DFT results

r2SCAN predicts that a neutral Hf vacancy (site 2 of 2) in Sc3InHf2N6 (Pm) (24-atom cell, from the pure elements) has a defect formation enthalpy ΔHf of 3.56 eV. Experimentally, PtS (P42/mmc) has an optical gap of 0.8 eV (298 K). r²SCANh predicts that PtS (platinum sulfide) (P42/m) has a calculated width of the largest electronic gap close to EF of 1.126 eV and a calculated HOMO-LUMO energy gap ΔEHL of 1.126 eV. r2SCAN predicts that S substituting for Se in a sheet of TaSe2 (1 in 24) has a mean distance between the dopant and its 3 nearest neighbours of 2.439 angstrom. r2SCAN predicts that HfFeGe (hafnium iron germanide) (P4/nmm) has a V/N of 15.6 Å^3/atom.